CaAl2O4 (P2_1/m), Na-on-Al substitution (Na_Al) (site 1 of 2), 1/8 substitution by r2SCAN meta-GGA → substitution energy E_sub 8.87 eV